First-principles data

RuP in P2₁3 by r2SCAN meta-GGA -> ΔH_f -0.51 eV per atom
K4Pd3Se2 in P-3m1 by r2SCAN meta-GGA -> net spin moment 0.00 μ_B/atom